First-principles data

Within optB86b-vdW, SbCl$_5$ (P6$_3$/mmc) is found to have a density of 2.66 g/cc and an energy above the convex hull of competing phases of 34 meV atom⁻¹.
Within r2SCAN+rVV10, VNa$_3$Se$_4$ (I$\bar{4}$3m) is found to have an incompressibility of 26 GPa.
Within r2SCAN, PtEuSi (Pnma) is found to have a maximum magnetic moment on an individual atom of 6.67 μ_B, a magnetization of 0.00 T, an abs(P(E$_F$)) of 0.0 % and an energy of the lowest non-ferromagnetic order relative to the ferromagnetic state of -6 meV per magnetic atom.
Within PBE, BPO$_4$ (Pc) is found to have a theoretical minimum direct band gap of 7.08 eV.